Calculated properties

According to r²SCAN, an O atom (bonded to 3 Zn; 1.79 Å from the defect) at interstitial H (charge -1; as a hydroxyl; nearest metals Ga at 2.4 Å, Zn at 2.5 Å, Zn at 2.5 Å, Zn at 2.6 Å and Zn at 3.0 Å) in amorphous gallium zinc oxide with an atomic Ga:Zn ratio of 1:5 (remark: such values missed their lab check; a learned potential made the glass; it may ionize in a larger cell; metals trap two of the electrons, and in HSE06 such forms are almost never as stable as charge +1; includes a lasting rearrangement of the glass) has a quadrupole coupling C_Q of ¹⁷O of 3.52 MHz and a field-gradient asymmetry η of 0.87.

According to LAK on r²SCAN geometries, an O atom (bonded to 2 Ga and 1 Zn at 1.83 to 1.94 Å) in a-In–Ga–Zn–O with cation ratio In:Ga:Zn = 3:2:1 (quenched, defect-free, sample ID 2) (remark: such values missed their lab check; a learned potential made the glass) has a quadrupole coupling C_Q of ¹⁷O of 4.34 MHz.

According to LAK on r²SCAN geometries, an O atom (bonded to 1 In and 3 Zn; 3.10 Å from the defect) at an O vacancy (charge 0; the missing O was bonded to 2 In and 2 Zn; nearest metals Zn at 1.6 Å, In at 2.0 Å, Zn at 2.1 Å, In at 2.3 Å and Zn at 3.4 Å) in amorphous In-Zn oxide (In:Zn = 1:1) (remark: such values missed their lab check; a learned potential made the glass; it may ionize in a larger cell) has a quadrupole coupling C_Q of ¹⁷O of 1.43 MHz.

At the LAK on r²SCAN geometries level, an O atom (bonded to 1 Ga and 2 Zn at 1.80 to 2.11 Å) in InGaZnO4 (amorphous, low density, 4.75 g/cm³) (quenched, defect-free, sample ID 8) (remark: such values missed their lab check; a learned potential made the glass) shows a quadrupole coupling C_Q of ¹⁷O of 4.30 MHz.

According to LAK on r²SCAN geometries, an O atom (bonded to 1 Ga and 2 Zn; 2.91 Å from the defect) at an O vacancy holding one H (charge -1; as H on metal; the missing O was bonded to 3 Ga; nearest metals In at 1.6 Å, Zn at 1.7 Å, In at 2.6 Å, Ga at 2.7 Å and Zn at 3.9 Å) in a-In–Ga–Zn–O with cation ratio In:Ga:Zn = 1:2:1 (remark: such values missed their lab check; a learned potential made the glass; metals trap two of the electrons, and in HSE06 such forms are almost never as stable as charge +1) has a quadrupole coupling C_Q of ¹⁷O of 3.56 MHz.

According to HSE06 on r²SCAN geometries, an O atom (bonded to 3 In and 1 Zn; 2.79 Å from the defect) at interstitial H (charge -1; as H on metal; nearest metals In at 1.8 Å, Zn at 1.9 Å, Zn at 1.9 Å, Zn at 2.3 Å and Ga at 3.2 Å) in a-In–Ga–Zn–O with cation ratio In:Ga:Zn = 2:1:1 (remark: such values missed their lab check; a learned potential made the glass; usually not the lowest form at this charge) has a quadrupole coupling C_Q of ¹⁷O of 4.05 MHz.

According to HSE06 on r²SCAN geometries, an O atom (neighbours In at 2.11 Å (which has 5 O), Ga at 2.12 Å (5 O), Zn at 2.18 Å (5 O), In at 2.24 Å (3 O); 2.36 Å from the defect) at an O vacancy holding one H (charge -1; as H on metal; the missing O was bonded to 2 In, 1 Ga and 1 Zn; nearest metals In at 2.0 Å, In at 2.2 Å, Ga at 2.2 Å, Zn at 2.3 Å and Ga at 3.5 Å) in amorphous In-Ga-Zn oxide (In:Ga:Zn = 1:3:2) (remark: such values missed their lab check; a learned potential made the glass; metals trap two of the electrons, and in HSE06 such forms are almost never as stable as charge +1) has a quadrupole coupling C_Q of ¹⁷O of -3.21 MHz and a field-gradient asymmetry η of 0.51.

At the r²SCAN with semicore states level, an O atom (bonded to 1 In and 2 Zn at 1.94 to 2.03 Å) in amorphous indium zinc oxide with an atomic In:Zn ratio of 1:2 (quenched, defect-free, sample ID 1) (remark: such values missed their lab check; a learned potential made the glass) shows a quadrupole coupling C_Q of ¹⁷O of 3.71 MHz.

According to r²SCAN, an O atom (bonded to 3 In and 1 Ga; 2.38 Å from the defect) at interstitial H (charge -1; as H on metal; nearest metals In at 1.7 Å, In at 2.4 Å, In at 3.1 Å, Zn at 3.3 Å and Zn at 3.6 Å) in a-In–Ga–Zn–O with cation ratio In:Ga:Zn = 4:2:3 (remark: such values missed their lab check; a learned potential made the glass; usually not the lowest form at this charge) has a quadrupole coupling C_Q of ¹⁷O of -3.14 MHz and a field-gradient asymmetry η of 0.77.

At the HSE06 on r²SCAN geometries level, an O atom (bonded to 3 In and 1 Ga; to 3 In without the defect; 2.96 Å from the defect) at an O vacancy holding one H (charge +1; as H on metal; the missing O was bonded to 3 In and 1 Ga; nearest metals In at 2.0 Å, In at 2.2 Å, In at 2.3 Å, Ga at 2.9 Å and In at 3.7 Å) in amorphous indium gallium oxide with an atomic In:Ga ratio of 3:1 (remark: such values missed their lab check; a learned potential made the glass) shows a quadrupole coupling C_Q of ¹⁷O of -1.15 MHz.

At the HSE06 on r²SCAN geometries level, an O atom (bonded to 3 In and 1 Zn; 2.76 Å from the defect) at an O vacancy holding one H (charge +1; as H on metal; the missing O was bonded to 1 In and 3 Zn; nearest metals Zn at 1.7 Å, Zn at 1.9 Å, In at 2.2 Å, Zn at 2.5 Å and Ga at 3.6 Å) in a-In–Ga–Zn–O with cation ratio In:Ga:Zn = 1:1:4 (remark: such values missed their lab check; a learned potential made the glass) shows a quadrupole coupling C_Q of ¹⁷O of -3.05 MHz.

According to HSE06 on r²SCAN geometries, an O atom (bonded to 2 In and 2 Zn; 2.81 Å from the defect) at an O vacancy holding two H (charge +2; as one H on metal and a hydroxyl; the missing O was bonded to 2 In and 2 Zn; nearest metals Zn at 1.8 Å, Zn at 2.3 Å, In at 2.5 Å, In at 2.6 Å and Zn at 2.8 Å) in amorphous In-Zn oxide (In:Zn = 1:3) (remark: such values missed their lab check; a learned potential made the glass; the sign means little, as η is near 1) has a quadrupole coupling C_Q of ¹⁷O of -3.67 MHz.

According to LAK on r²SCAN geometries, an O atom (bonded to 4 In; 3.13 Å from the defect) at an O vacancy holding two H (charge +2; as one H on metal and a hydroxyl; the missing O was bonded to 4 In; nearest metals In at 1.9 Å, In at 2.2 Å, In at 2.3 Å, In at 2.5 Å and In at 3.7 Å) in non-crystalline In2O3 (remark: such values missed their lab check; a learned potential made the glass) has a quadrupole coupling C_Q of ¹⁷O of -1.99 MHz.

According to r²SCAN, an O atom (bonded to 2 In and 1 Ga at 1.88 to 2.07 Å) in a-In–Ga–Zn–O with cation ratio In:Ga:Zn = 1:1:2 (quenched, defect-free, sample ID 3) (remark: such values missed their lab check; a learned potential made the glass) has a quadrupole coupling C_Q of ¹⁷O of 4.21 MHz and a field-gradient asymmetry η of 0.49.

According to LAK on r²SCAN geometries, an O atom (bonded to 1 In, 1 Ga and 2 Zn at 1.87 to 2.20 Å) (the higher in coupling of 2 such) in a-In–Ga–Zn–O with cation ratio In:Ga:Zn = 3:1:2 (quenched, defect-free, sample ID 6) (remark: such values missed their lab check; a learned potential made the glass) has a quadrupole coupling C_Q of ¹⁷O of 1.87 MHz.

According to HSE06 on r²SCAN geometries, an O atom (bonded to 3 In and 1 Zn; 3.00 Å from the defect) at interstitial H (charge +1; as a hydroxyl; nearest metals Ga at 2.3 Å, Zn at 2.5 Å, In at 2.5 Å, Ga at 2.6 Å and Zn at 2.9 Å) in a-In–Ga–Zn–O with cation ratio In:Ga:Zn = 2:1:2 (remark: such values missed their lab check; a learned potential made the glass) has a quadrupole coupling C_Q of ¹⁷O of 2.11 MHz.

At the HSE06 on r²SCAN geometries level, an O atom (bonded to 4 Zn; 3.62 Å from the defect) at interstitial H (charge -1; as H on metal; nearest metals Zn at 1.6 Å, Zn at 1.7 Å, Zn at 2.9 Å, Ga at 3.0 Å and Zn at 3.2 Å) in amorphous gallium zinc oxide with an atomic Ga:Zn ratio of 1:2 (remark: such values missed their lab check; a learned potential made the glass; usually not the lowest form at this charge) shows a quadrupole coupling C_Q of ¹⁷O of 1.54 MHz.

At the HSE06 on r²SCAN geometries level, an O atom (bonded to 2 In and 1 Ga; 3.92 Å from the defect) at an O vacancy holding one H (charge +1; as H on metal; the missing O was bonded to 1 In and 2 Ga; nearest metals Ga at 1.7 Å, Ga at 1.9 Å, In at 2.2 Å, Ga at 3.4 Å and In at 3.4 Å) in a-In–Ga–Zn–O with cation ratio In:Ga:Zn = 1:4:1 (remark: such values missed their lab check; a learned potential made the glass) shows a quadrupole coupling C_Q of ¹⁷O of 4.79 MHz.

At the LAK on r²SCAN geometries level, an O atom (neighbours Zn at 2.06 Å (which has 4 O), In at 2.09 Å (4 O), In at 2.12 Å (5 O); 2.04 Å from the defect) at an O vacancy (charge +2; the missing O was bonded to 4 In; nearest metals In at 1.8 Å, In at 2.2 Å, In at 2.2 Å, In at 2.8 Å and In at 3.6 Å) in a-In–Ga–Zn–O with cation ratio In:Ga:Zn = 5:1:6 (remark: such values missed their lab check; a learned potential made the glass; includes a lasting rearrangement of the glass) shows a quadrupole coupling C_Q of ¹⁷O of 5.20 MHz and a field-gradient asymmetry η of 0.39.

According to LAK on r²SCAN geometries, an O atom (bonded to 1 Ga and 3 Zn; 3.06 Å from the defect) at interstitial H (charge -1; as H on metal; nearest metals Zn at 1.6 Å, Zn at 1.6 Å, In at 2.7 Å, Zn at 3.1 Å and Zn at 3.2 Å) in a-In–Ga–Zn–O with cation ratio In:Ga:Zn = 1:3:6 (remark: such values missed their lab check; a learned potential made the glass; usually not the lowest form at this charge; includes a lasting rearrangement of the glass) has a quadrupole coupling C_Q of ¹⁷O of 2.03 MHz.

According to HSE06 on r²SCAN geometries, an O atom (bonded to 2 In and 1 Ga; 3.29 Å from the defect) at interstitial H (charge -1; as a hydroxyl; nearest metals Ga at 2.3 Å, In at 2.4 Å, In at 2.4 Å, Zn at 2.5 Å and Ga at 2.5 Å) in amorphous In-Ga-Zn oxide (In:Ga:Zn = 2:2:1) (remark: such values missed their lab check; a learned potential made the glass; it may ionize in a larger cell; metals trap two of the electrons, and in HSE06 such forms are almost never as stable as charge +1) has a quadrupole coupling C_Q of ¹⁷O of 6.19 MHz.

According to r²SCAN with semicore states, an O atom (bonded to 3 Ga and 1 Zn at 1.91 to 2.11 Å) in a-In–Ga–Zn–O with cation ratio In:Ga:Zn = 2:3:1 (quenched, defect-free, sample ID 1) (remark: such values missed their lab check; a learned potential made the glass) has a quadrupole coupling C_Q of ¹⁷O of 2.38 MHz.

At the r²SCAN level, an O atom (bonded to 3 Ga; 3.83 Å from the defect) at an O vacancy (charge +2; the missing O was bonded to 3 Ga; nearest metals Ga at 2.0 Å, Ga at 2.2 Å, Ga at 2.3 Å, Ga at 3.2 Å and Ga at 3.9 Å) in amorphous In-Ga oxide (In:Ga = 1:5) (remark: such values missed their lab check; a learned potential made the glass) shows a quadrupole coupling C_Q of ¹⁷O of 5.20 MHz and a field-gradient asymmetry η of 0.20.

At the LAK on r²SCAN geometries level, an O atom (bonded to 2 Ga and 1 Zn; 2.98 Å from the defect) at an O vacancy holding two H (charge +2; as one H on metal and a hydroxyl; the missing O was bonded to 3 Ga; nearest metals Ga at 1.6 Å, Ga at 2.0 Å, Ga at 2.7 Å, Ga at 3.4 Å and Ga at 3.4 Å) in amorphous Ga-Zn oxide (Ga:Zn = 2:1) (remark: such values missed their lab check; a learned potential made the glass; includes a lasting rearrangement of the glass) shows a quadrupole coupling C_Q of ¹⁷O of 5.87 MHz.